Simulation summary

Task: estimate the B3LYP-D4/C-PCM with 12 explicit outer waters result for [AlCl(H₂O)₅]2+ in water (geometry: octahedral, multiplicity: 1).
Answer: d$_{avg}$(Al–Cl) 2.327 Å, average Al–OH₂ bond length 1.912 Å, number of H-bonds donated by the solute to the outer waters 10 and no. of H-bonds accepted from outer H₂O 0.00